First-principles data

Pb3HgSnS5 (R3m) / PBEsol / lowest optical phonon at the zone centre (negative if imaginary): 33.14 cm⁻¹
TaMo (Fd-3m, cubic) / PBEsol / density of states within about 0.2 eV of the Fermi level: 0.691 states/eV per atom / mean Fermi velocity: 6.930 10⁵ m/s / shear modulus (Hill average): 74.92 GPa / Young's modulus (Hill average): 204.0 GPa / elastic constant C11: 385.6 GPa / elastic constant C12: 174.9 GPa
SmIr2Sn2 (I4/mmm) / TM / density of states within about 0.2 eV of the Fermi level: 1.553 states/eV per atom / spin polarisation near the Fermi level: 75.42 % / largest spin moment on one atom: 5.368 μB
NiAl4 (R-3m), on the lattice of AgAl4 / r2SCAN / density of states within about 0.2 eV of the Fermi level: 0.392 states/eV per atom
BaSrCa3Te5 (Cm, monoclinic) / r2SCAN / hole mass (harmonic mean over directions): 0.377 m_e / shear modulus (Hill average): 22.80 GPa / Young's modulus (Hill average): 56.53 GPa / highest zone-centre vibration of the computed cell: 185.2 cm⁻¹ / energy of mixing from BaCa4Te5 and BaSr4Te5 in the C2/m structure: 5.579 meV/atom / Poisson's ratio (Hill average): 0.240
TaPtAl (F-43m) / WC / calculated smallest direct gap: 0.603 eV
MnGa (Cmcm, orthorhombic), +1.2% shear, axes [100] and [010] / TM / calculated band gap: 0.00 eV
Ti3Ta2NbV3Ru3 (Cmm2, orthorhombic) / PET-OMat-S (machine-learned potential) / volume: 15.4 Å³/atom